DFT results

[DFT-r2SCAN] ordered ZnSe0.25S0.75 (P-43m), tantalum in an interstitial position, an ordered alloy (remark: the spin is unsure; a lower state may be missing): μ_Ta in the PAW sphere at defect charge state q = +2 = 1.68 Bohr magnetons, μ_Ta in the PAW sphere at defect charge state q = +1 = 1.21 Bohr magnetons